crystal, symmetry, system, method, remark, result
"ZIF(Zn) with Br at each of ligand sites 2, 4 and 5", -, -, our DFT code (PBE-D4), -, optical refractive index 1.539; zero-frequency dielectric constant 2.70; maximum diameter of a sphere that can be included 9.47 Å
ZrP2S7, No. 70, -, r2SCAN+rVV10, -, E_f -0.74 eV atom⁻¹
RbKAl2Ge2, No. 164, -, r2SCAN, -, E_f -0.22 eV atom⁻¹
CaTiB2O6, No. 15, -, r2SCAN, -, V/N 9.1 Å³ per atom
BaSm2PdO5, No. 127, (111) face, r2SCAN, may be polar, E_surf 1.52 J m-2
"AlGaAsSb on Ga3InAs4 at +1% strain, cation first, with Te–Zn pairs", -, -, our DFT code (PBE), positive if it keeps its carrier in the second material, valence band edge offset -0.675 eV; conduction-band discontinuity ΔE_C 0.973 eV
"Si: silicon with 1 Au, 2 C and 2 H added, and 2 Si removed, structure 461a39", -, -, our DFT code (PBEsol), -, energy relative to the starting structure 0.87 eV
Y2HgSe4, No. 164, -, r2SCAN+rVV10, -, E_f -1.55 eV atom⁻¹
NiFe2As2Te4, No. 14, no spin, r2SCAN+rVV10, -, crystal density 7.96 g/cm3; cohesive energy 3.56 eV atom⁻¹
KNaS, No. 62, -, HSE06, -, computed band-gap energy 3.70 eV
HgBe14S15, No. 82, -, r2SCAN, -, crystal density 2.96 g/cm3; E_hull (compound itself excluded from the hull) 30 meV atom⁻¹
Li4Co2O5, P21/m, -, "a learned potential, on a structure that the potential relaxed and DFT didn't", -, "volume after relaxation with a machine-learning interatomic potential instead of DFT 7.80 Å³ per atom; E_f (MLIP energy and geometry, not DFT-relaxed) -1.819 eV atom⁻¹; MLIP energy above competing phases (MLIP-relaxed structure, no DFT relaxation) 56 meV atom⁻¹"
TlCl3, Cmcm, -, HSE06, -, computed band-gap energy 2.72 eV
AgCdSb2O7, No. 74, -, r2SCAN, -, highest magnetic moment on any atom 0.43 μ_B; μ_0M_s 0.00 T; magnetic energy difference ΔE = E_other − E_FM (lowest-energy other order) -5 meV per magnetic atom
TiRe4OsN2, No. 164, -, r2SCAN, -, E_f -0.49 eV atom⁻¹
CsTaSe3, No. 36, -, HSE06, -, computed band-gap energy 0.72 eV
TiMo2B6, No. 166, -, r2SCAN, -, crystal density 6.48 g/cm3; E_hull (compound itself excluded from the hull) 88 meV atom⁻¹; cohesive energy 6.46 eV atom⁻¹; D(E_F) 0.43 per eV per atom
antifluorite K2PtCl6, -, (110) face, r2SCAN+rVV10, -, E_surf 0.23 J m-2
Si in Ge(001) at −1.5% strain under I at Δμ = −0.25 eV, -, -, VASP (PBE), -, surface energy γ 0.612 J m-2; chemical-potential margin to the nearest phase boundary 0.13 eV; energy of segregation -0.108 eV
SrAu2O2, No. 141, -, r2SCAN, -, crystal density 9.73 g/cm3; E_hull (compound itself excluded from the hull) 158 meV atom⁻¹; cohesive energy 4.10 eV atom⁻¹
Y2NiCu, Fm-3m, "(110) surface, no spin", r2SCAN, -, electron work function 3.17 eV
PbTa2O6, No. 38, -, r2SCAN+rVV10, -, V/N 13.8 Å³ per atom
"ZrO2: monoclinic ZrO2 with 1 N and 3 H added, and 2 O removed, in charge state +2, structure 83e433", -, -, r2SCAN, -, energy relative to the starting structure -0.65 eV
"GaInPAs/Ge (cation-first stacking, Ga–Sn pairs, ε_Ge = +1%)", -, -, HSE06 with PBE spin-orbit shift and PBE potential alignment, positive if it keeps its carrier in the second material, valence band edge offset 1.23 eV; conduction-band discontinuity ΔE_C -0.496 eV